{"compound": "hexagonal Na6CS", "space_group": "P-6m2", "method": "LDA", "density of states within about 0.2 eV of the Fermi level [states/eV per atom]": 0.184}